Au4Zn (I4/mmm) by DFT (PBEsol) -> lowest q = 0 optical phonon frequency ν_opt (minus sign if imaginary) 53.77 1/cm, 300 K lattice-scattering resistivity in the basal plane 5.358 uOhm cm, phonon-limited electrical resistivity ρc at 300 K 6.119 uOhm cm, electron-phonon coupling parameter 0.315, electron mean free path λ (300 K) 17.20 nm
KCaIrH₆ (F4̄3m) by HSE06 hybrid DFT -> calculated bandgap energy 4.59 eV